DFT results

inverse perovskite Ti3AlN was studied in DFT-r2SCAN, where its modulus of rigidity (G) equals 28 GPa and its Young's modulus equals 81 GPa.
Within DFT-r2SCAN, Zr4InSi4 (Immm) is found to have a weight gain in the first step of aluminum uptake of 27.3 %.
Within r²SCAN+rVV10, strontium fluoride (111) (Fm-3m) on top of barium trisulfide (101) (P-421m) is found to have a W_sep of 0.361 J m⁻², a minimum atom–atom distance between film and substrate of 2.62 Å and an interfacial dipole of -0.105 eV.
Within r²SCAN+rVV10, 2L-GeAs (remark: this method failed a lab check: normal stiffness) is found to have a normal stiffness Kn of 33.9 GPa/nm.
zirconia(100) (P42/nmc) covered by antimony(0001) (R-3m), lattice match 3 was studied in r²SCAN+rVV10 with HSE06 band edges (remark: this method failed a lab check: a barrier's change between two metals on one substrate), where its Schottky barrier to the conduction band equals 2.73 eV and its Schottky barrier to the valence band equals 2.96 eV.
the ErIr2Pt (221) surface (#123) was studied in DFT-PBEsol, where its surface energy γ equals 2.02 J m⁻².
Within r²SCAN with HSE06 band edges, Li on Si(110) is found to have a Schottky barrier to the conduction band of 0.294 eV and a Schottky barrier to the valence band of 0.825 eV.
monolayer In2Se3-oct stacked on monolayer indium monoselenide was studied in r²SCAN+rVV10 with HSE06 band edges (remark: this method failed a lab check: barrier for holes), where its VBO (InSe relative to In2Se3-oct) equals 0.330 eV.